We ran HSE06 on the iron interstitial (Feᵢ) in diamond-cubic germanium (charge +1, 3 unpaired electrons) (remark: rough, as its electronic state depends on the k-points) and found that its iron–germanium distance for the 2 closest germanium neighbors is 2.52 Å, its distance from Fe to each of its 3rd to 4th closest Ge neighbors is 2.56 Å, its distance between Fe and its 5th closest Ge neighbour is 2.68 Å, its 6th to 9th shortest Fe–Ge interatomic distance is 2.88 Å and its distance between Fe and its 10th closest Ge neighbour is 3.00 Å.